First-principles data

According to r²SCAN + T-matrix and Boltzmann transport, calcium on the silicon site (CaSi) in 4H-silicon carbide (1×10²⁰ defects per cm³ on Si k sites of the 4H polytype, +1 charge state, 3 unpaired electrons each, excluding scattering by free carriers, orientationally averaged) (remark: this method missed its lab check on dopants that give free carriers; the defect's scattering is probably a little low; leaves out scattering by the defect's spin or reorientation) has a lattice thermal conductivity at 200 K of 238 W/(m K), a lattice thermal conductivity at 400 K of 119 W/(m K) and a lattice thermal conductivity at 600 K of 84.1 W/(m K).